When Al2CuNi3Hf2 in P3m1 (at 6 GPa) is calculated with HSE06, the computed band gap is 0.00 eV. When Sn2Au2Sr in P4/nmm (on the lattice of SrAu2Zn2) is calculated with HSE06, the computed band gap is 0.00 eV. We ran HSE06 on Cd2Hg2S3Te in Pmmm and found that its computed band gap is 0.00 eV. When Pb2HgCa4 in R-3m is calculated with PBEsol, the elastic constant C44 is 22.56 GPa, the Poisson's ratio (Hill average) is 0.223, the longitudinal speed of sound in a polycrystal is 3.337 km/s, the transverse speed of sound in a polycrystal is 1.993 km/s and the elastic Debye temperature is 208.8 K. We ran vdW-DF2 on Hg2TlRbSb2 in P-3m1 (on the lattice of CsTlHg2Sb2) and found that its elastic constant C44 is 6.41 GPa, its Poisson's ratio (Hill average) is 0.275, its longitudinal speed of sound in a polycrystal is 2.044 km/s, its transverse speed of sound in a polycrystal is 1.138 km/s and its elastic Debye temperature is 108.9 K. We ran MS2 on rhombohedral BiAlO3 in R3c and found that its hole mass (harmonic mean over directions) is 2.102 m_e. When BiNaRb2 in P63/mmc is calculated with LDA (VWN), the computed band gap is 0.00 eV. Experimentally, PdMn (CuAuI type, P4/mmm) at ambient pressure has an ordered moment of 4.4 μB (for Mn, 298 K, neutron diffraction). We ran WC on PdMn in P4/mmm (at 6 GPa) (remark: not the ground state) and found that its mean Fermi velocity is 5.820 10⁵ m/s, its spin polarisation near the Fermi level is -38.69 % and its largest spin moment on one atom is 3.825 μB.